{"formula": "AlBN2", "sg": "No. 160", "case": "-1% biaxial strain in the (0001) plane", "xc": "r²SCAN", "remark": "doubtful", "direction-averaged hole mass mh (harmonic mean) [m₀]": 0.682}
{"formula": "CdAlS2Cl", "sg": "P2/m", "case": "on the lattice of CdScS2Cl", "xc": "DFT-LDA", "remark": "doubtful", "direction-averaged hole mass mh (harmonic mean) [m₀]": 1.162}
{"formula": "MgZn2O3 (magnesium zinc oxide)", "sg": "No. 36", "xc": "RPBE", "direction-averaged hole mass mh (harmonic mean) [m₀]": 0.823}
{"formula": "SnWO5 (tin tungsten oxide)", "sg": "No. 9", "case": "-1% uniaxial strain along [010]", "xc": "r²SCAN", "remark": "doubtful", "direction-averaged hole mass mh (harmonic mean) [m₀]": 7.590}